compound	case	method	remark	¹⁷O quadrupolar coupling constant C_Q [MHz]
amorphous In-Zn-O with In:Zn = 1:2	O atom (bonded to 3 In and 1 Zn; 3.04 Å from the defect) at an O vacancy holding one H (charge -1; as H on metal; the missing O was bonded to 2 In and 2 Zn; nearest metals Zn at 1.9 Å, In at 2.1 Å, Zn at 2.4 Å, In at 2.5 Å and Zn at 2.9 Å)	LAK on r²SCAN geometries	such values missed their lab check; a learned potential made the glass; it may ionize in a larger cell; metals trap two of the electrons, and in HSE06 such forms are almost never as stable as charge +1; includes a lasting rearrangement of the glass	-3.26
amorphous In-Ga-Zn oxide (In:Ga:Zn = 2:3:1)	O atom (bonded to 2 In, 1 Ga and 1 Zn at 1.89 to 2.32 Å), defect-free, quenched sample 7	HSE06 on r²SCAN geometries	such values missed their lab check; a learned potential made the glass	3.58
amorphous In-Ga-O with In:Ga = 1:5	O atom (bonded to 1 In and 3 Ga; 3.54 Å from the defect) at an O vacancy (charge +2; the missing O was bonded to 3 Ga; nearest metals Ga at 2.0 Å, Ga at 2.0 Å, Ga at 2.3 Å, Ga at 2.8 Å and Ga at 3.0 Å)	HSE06 on r²SCAN geometries	such values missed their lab check; a learned potential made the glass	2.91
amorphous multicomponent oxide with In, Ga and Zn cations in a mole ratio of 1:4:1	O atom (bonded to 2 In and 1 Ga; 3.52 Å from the defect) at interstitial H (charge -1; as a hydroxyl; nearest metals Ga at 2.5 Å, Ga at 2.6 Å, In at 2.8 Å, Ga at 2.8 Å and Ga at 3.6 Å)	LAK on r²SCAN geometries	such values missed their lab check; a learned potential made the glass; metals trap two of the electrons, and in HSE06 such forms are almost never as stable as charge +1	4.43